First-principles data

Calculations on one impact of a neutral 50 eV Ar atom on rearranged form of bare β-Si3N4(0001) (incident along the normal, on a line that passes 0.67 Å from N 0.5 Å below the top and 1.64 Å from Si 0.9 Å below the top, slab at 0 K, depths below the host's highest atom, negative above it) with r2SCAN molecular dynamics (remark: one trajectory, not a mean) yield a distance from the projectile to its nearest atom (at 0.8 fs) of 3.35 Å, a distance from the projectile to its nearest atom (at 5 fs) of 2.72 Å, a distance from the projectile to its nearest atom (at 9.2 fs) of 2.11 Å, a distance from the projectile to its nearest atom (at 13.6 fs) of 1.62 Å, a distance from the projectile to its nearest atom (at 18.7 fs) of 1.45 Å and a distance from the projectile to its nearest atom (at 24.7 fs) of 1.65 Å. Calculations on one impact of a neutral 25 eV Ar atom on Si(100)-(2×1) in the aligned arrangement of OH and H, one of each per dimer, the OH all on the same side of the row (normal incidence (θ = 0°), target point 0.1 Å from the highest Si atom, passing 0.97 Å from H 2.0 Å above the top and 0.73 Å from O 1.5 Å above the top, slab held at 0 K, depth below the uppermost host atom (negative values above it)) with r2SCAN molecular dynamics (remark: one trajectory, not a mean) yield a distance from the projectile to its nearest atom (at 1.2 fs) of 2.98 Å, a distance from the projectile to its nearest atom (at 7.1 fs) of 2.38 Å, a distance from the projectile to its nearest atom (at 13 fs) of 1.87 Å, a distance from the projectile to its nearest atom (at 20.3 fs) of 1.71 Å, a distance from the projectile to its nearest atom (at 21.4 fs) of 1.70 Å and a distance from the projectile to its nearest atom (at 29.2 fs) of 2.13 Å. Calculations on one impact of a neutral 25 eV He atom on bare (-111)-oriented monoclinic HfO2 surface (normal incidence, impact parameters 0.80 Å to O (1.2 Å deep) and 1.59 Å to Hf (1.2 Å deep), slab at 0 K, depth measured from the topmost host atom, positive inward) with r2SCAN molecular dynamics (remark: one trajectory, not a mean) yield a distance from the projectile to its nearest atom (at 0.4 fs) of 3.09 Å, a distance from the projectile to its nearest atom (at 2.2 fs) of 2.70 Å, a distance from the projectile to its nearest atom (at 4.1 fs) of 2.10 Å, a distance from the projectile to its nearest atom (at 6 fs) of 1.52 Å, a distance from the projectile to its nearest atom (at 8.1 fs) of 1.11 Å and a distance from the projectile to its nearest atom (at 10.7 fs) of 1.27 Å. Calculations on one impact of a neutral 50 eV Ar atom on HF-treated α-cristobalite SiO2(101), 4.9 single silanols and 2.5 added HF per nm² (θ = 0°, impact point 0.1 Å from the uppermost Si atom, impact parameter 0.65 Å to an F at +0.4 Å and 0.10 Å to an Si at −1.1 Å relative to the top, T_s = 0 K, depth positive below the highest host atom, negative above) with r2SCAN molecular dynamics (remark: one trajectory, not a mean) yield a distance from the projectile to its nearest atom (at 0.8 fs) of 3.24 Å, a distance from the projectile to its nearest atom (at 5 fs) of 2.60 Å, a distance from the projectile to its nearest atom (at 9.2 fs) of 1.99 Å, a distance from the projectile to its nearest atom (at 13.4 fs) of 1.51 Å, a distance from the projectile to its nearest atom (at 16.1 fs) of 1.42 Å and a distance from the projectile to its nearest atom (at 19.2 fs) of 1.60 Å.